{"formula": "AgAlTe₂", "sg": "I4̄2d", "case": "Al 2p core-level photoemission, reference: aluminium, in space group 225", "xc": "DFT-r2SCAN", "core-electron binding energy (CEBE) measured from the VB top [eV]": 73.51, "BE shift [eV]": 0.81, "initial-state contribution to the binding energy shift [eV]": 0.26, "relaxation contribution to the binding energy shift [eV]": 0.55}
{"formula": "BaTiO₃", "sg": "Amm2", "case": "O 1s core-level photoemission", "xc": "DFT-HSE06", "core-electron binding energy (CEBE) measured from the VB top [eV]": 526.25}
{"formula": "pseudowollastonite-type SrGeO3", "sg": "C2/c", "case": "Ge 3d core level, reference: germanium, in space group 227", "xc": "DFT-r2SCAN", "core-electron binding energy (CEBE) measured from the VB top [eV]": 28.36, "BE shift [eV]": -1.00, "initial-state contribution to the binding energy shift [eV]": -2.39, "relaxation contribution to the binding energy shift [eV]": 1.39}
{"formula": "chalcopyrite CuBSe₂", "sg": "I4̄2d", "case": "Se 3d core-level photoemission, reference: 2H-NbSe2, in space group 194", "xc": "DFT-r2SCAN", "core-electron binding energy (CEBE) measured from the VB top [eV]": 55.07, "BE shift [eV]": 1.97, "initial-state contribution to the binding energy shift [eV]": 1.28, "relaxation contribution to the binding energy shift [eV]": 0.69}